Simulation summary

PtPdAgAl (space group P4mm), neutral Pt-on-Al antisite, 32-atom cell, from the pure elements / HSE06 hybrid DFT (remark: doubtful: it includes the strain energy of another functional's geometry) / E_form: 2.37 eV
ordered HgS₀.₅Te₀.₅ (space group I4̄2d), neutral point defect Te_Hg, 32-atom cell, from the pure elements / DFT (PBEsol) / E_form: 1.52 eV
CaZnO₂ (space group Pnma), neutral point defect V_O (6-fold site), 32-atom cell, from the pure elements / r2SCAN meta-GGA / E_form: 5.16 eV
MgPb₂S₂Se (space group P3m1), neutral point defect V_S (next to 6 Pb), 24-atom cell, from the pure elements / r2SCAN+rVV10 / E_form: 2.54 eV
Mg5In (space group Cmmm), neutral Mg vacancy (site 3 of 3), 36-atom cell, In-rich / DFT (PBEsol) / E_form: 0.74 eV
SrGe2 (space group Pnma), neutral Ge vacancy (site 2 of 3), 24-atom cell, Ge-rich / TM (remark: doubtful: it includes the strain energy of another functional's geometry) / E_form: 1.54 eV
Mg₃HgZn₂Te₆ (space group P3m1), neutral point defect V_Zn (site 2 of 2), 36-atom cell, from the pure elements / N12 / E_form: 2.53 eV
ordered Hg₀.₅Zn₀.₅S₀.₅Se₀.₅ (space group Cm), neutral point defect V_Hg (site 2 of 3), 48-atom cell, from the pure elements / vdW-DF (remark: doubtful: it includes the strain energy of another functional's geometry) / E_form: -0.20 eV
MgPd₂Ga (space group P4/mmm), neutral point defect V_Ga, 32-atom cell, from the pure elements / BEEF-vdW (remark: doubtful: it includes the strain energy of another functional's geometry) / E_form: 1.50 eV
Y₂AuZn (space group P4/mmm), neutral point defect Au_Zn, 32-atom cell, from the pure elements / MS-PBEl (remark: doubtful: it includes the strain energy of another functional's geometry) / E_form: -1.14 eV
Sc₄SnC₂Se (space group P6̄m2), neutral point defect Se_Sn, 32-atom cell, from the pure elements / TM (remark: doubtful: it includes the strain energy of another functional's geometry) / E_form: -0.61 eV
TiTa₆W₅ (space group Immm), neutral point defect Ti_W (site 1 of 3), 24-atom cell, from the pure elements / MS1 (remark: doubtful: it includes the strain energy of another functional's geometry) / E_form: 0.35 eV
LuNi4Cd (space group F-43m), neutral He interstitial, 24-atom cell, from the pure elements / BEEF-vdW (remark: doubtful: it includes the strain energy of another functional's geometry) / E_form: 4.15 eV
SrAl2S4 (space group Cccm), neutral Sr-on-Al antisite, 28-atom cell, from the pure elements / r2SCAN+rVV10 / E_form: 1.29 eV
TaW₂Mo (space group Imm2), neutral point defect V_Ta, 36-atom cell, from the pure elements / HSE06 hybrid DFT (remark: doubtful: it includes the strain energy of another functional's geometry) / E_form: 5.53 eV
Cd₄Zn₃Se₂Te₅ (space group R3m), neutral point defect V_Cd (next to 4 Te), 42-atom cell, from the pure elements / PBEsol+D3(BJ) (remark: doubtful: it includes the strain energy of another functional's geometry) / E_form: 1.97 eV
Ag₃Zn₄Al₂ (space group C2/m), neutral point defect V_Ag (next to 2 Ag, 4 Al and 6 Zn), 36-atom cell, from the pure elements / PET-OMat-S (machine-learned potential) / E_form: 0.51 eV
Zn₂Cr₃AlSe₈ (space group R3̄m), neutral point defect V_Se (next to 1 Al, 2 Cr and 1 Zn), 28-atom cell, from the pure elements / HSE06 hybrid DFT (remark: doubtful: it includes the strain energy of another functional's geometry) / E_form: 2.86 eV
Pb₃Cd₂S₅ (space group C2/m), neutral point defect V_S (site 3 of 3), 30-atom cell, from the pure elements / r2SCAN meta-GGA / E_form: 2.35 eV
ordered V₃W₀.₅Mo₀.₅ (space group P4/mmm), neutral point defect v_V (site 2 of 3), 32-atom cell, from the pure elements / HSE06 hybrid DFT (remark: doubtful: it includes the strain energy of another functional's geometry) / E_form: 3.04 eV
Ag₃TaSSe₃ (space group R3m), neutral point defect V_Ag, 32-atom cell, from the pure elements / DFT-LDA (remark: doubtful: it includes the strain energy of another functional's geometry) / E_form: 1.14 eV
Zr₂PdSb₃ (space group P4̄m2), neutral point defect Zr_Sb (5-fold site), 24-atom cell, from the pure elements / r2SCAN meta-GGA / E_form: 2.27 eV
Pd₉AuSn₂ (space group P4/mmm), neutral point defect V_Sn, 24-atom cell, from the pure elements / LAK (remark: doubtful: it includes the strain energy of another functional's geometry) / E_form: 1.91 eV
Mg₂Pb₃S₄Se (space group C2/m), neutral point defect V_Mg, 30-atom cell, from the pure elements / DFT (PBEsol) / E_form: 3.61 eV
In₆P₄AsSb (space group P3m1), neutral point defect V_In (site 1 of 6), 36-atom cell, from the pure elements / PET-OMat-S (machine-learned potential) / E_form: 3.64 eV
ordered GeS₀.₁₂₅Se₀.₂₅Te₀.₆₂₅ (space group P1), neutral point defect V_Te (site 3 of 5), 48-atom cell, from the pure elements / PET-MAD-S 1.6 (machine-learned potential) / E_form: 2.29 eV
BaMgSi (space group Pnma), neutral Si vacancy, 24-atom cell, from the pure elements / HSE06 hybrid DFT (remark: doubtful: it includes the strain energy of another functional's geometry) / E_form: 2.12 eV
W2TiSi2C5 (space group R3m), neutral Ti-on-W antisite (site 2 of 2), 40-atom cell, from the pure elements / r2SCAN meta-GGA / E_form: -1.84 eV
Cd₃SnSe₄ (space group P4/mmm), neutral point defect V_Se (next to 2 Cd and 4 Sn), 32-atom cell, from the pure elements / r2SCAN meta-GGA / E_form: 1.95 eV
Mg₃YCu₈ (space group Cm), neutral point defect V_Cu (site 2 of 4), 36-atom cell, from the pure elements / r2SCAN meta-GGA / E_form: 1.24 eV
Sr₃Pd₄Sb₄ (space group Immm), neutral point defect V_Pd (3-fold site), 33-atom cell, from the pure elements / r2SCAN meta-GGA / E_form: 1.03 eV
CdZn₅SeTe₅ (space group Cm), neutral point defect Cd_Zn (site 3 of 5), 36-atom cell, from the pure elements / WC (remark: doubtful: it includes the strain energy of another functional's geometry) / E_form: 0.18 eV